Calculated properties

Calculations on the (001) Sr2Cu3O5 surface (No. 71) (SrO-terminated, with CuO beneath, from the bulk band edges) with r²SCAN yield an E_vac − E_CBM of 2.28 eV.

Calculations on the (101) surface of NdZnAsO (P4/nmm) (ending in Nd over ZnO, from the bulk band edges) with HSE06 (remark: 4f levels left out) yield an E_vac − E_CBM of 1.50 eV.

Calculations on the (110) MgIn2SnAs4 surface (No. 121) (MgSnAs2-terminated, with In2As2 beneath, from the bulk band edges) with r2SCAN+rVV10 yield an E_vac − E_CBM of 4.58 eV.

With r²SCAN, we obtain for the (001) Ba3GeO5 surface (No. 130) (terminated by half a layer of Ba, with O beneath, from the bulk band edges) an E_vac − E_CBM of -1.89 eV.

With r²SCAN, we obtain for the (110) Na2Mg2FeH8 surface (No. 55) (H-terminated, with 2 Na beneath, from the bulk band edges) an E_vac − E_CBM of 1.02 eV.

With HSE06, we obtain for the (110) surface of MgZnO2 (Pna21) (ending in ZnO over ZnO, from the bulk band edges) an E_vac − E_CBM of 3.65 eV.

Calculations on the (100) ScInO3 surface (No. 62) (terminated by 2 O, with O beneath, from the bulk band edges) with r²SCAN yield an E_vac − E_CBM of 2.52 eV.

Calculations on the (001) La3NS3 surface (No. 62) (terminated by half a layer of S, with S beneath, from the bulk band edges) with r²SCAN yield an E_vac − E_CBM of 3.91 eV.

Calculations on the (110) Ta4Rh5Sb5 surface (No. 82) (terminated by half a layer of Sb, with Rh beneath, from the bulk band edges) with r²SCAN yield an E_vac − E_CBM of 3.64 eV.

With r2SCAN+rVV10, we obtain for the (100) surface of Cs2ZnBr4 (Pnma) (ending in Cs over 2 Br, Br, Zn and Cs, from the bulk band edges) an E_vac − E_CBM of 2.11 eV.

Calculations on the (100) surface of Sb2S3 (C2/m) (ending in S over SbS, from the bulk band edges) with r2SCAN+rVV10 yield an E_vac − E_CBM of 4.27 eV.

With r2SCAN+rVV10, we obtain for a (001) slab of magnesium tellurite molybdate (MgMoTeO6) (No. 18) (terminated by 2 O, with Mo beneath, from the bulk band edges) an E_vac − E_CBM of 4.87 eV.

With HSE06, we obtain for the (010) AgGaTeS surface (No. 9) (GaS-terminated, with Te beneath, from the bulk band edges) an E_vac − E_CBM of 4.20 eV.

Calculations on the (001) surface of CuTaO3 (C2/m) (ending in half a plane of Cu over O, from the bulk band edges) with HSE06 yield an E_vac − E_CBM of 3.29 eV.

With r²SCAN, we obtain for the (211) Zn4P6N12Te surface (No. 217) (terminated by half a layer of N, with N beneath, from the bulk band edges) an E_vac − E_CBM of 1.85 eV.

With HSE06, we obtain for the (0001) CaRhF6 surface (No. 148) (Ca-terminated, with 3 F beneath, from the bulk band edges) an E_vac − E_CBM of 7.22 eV.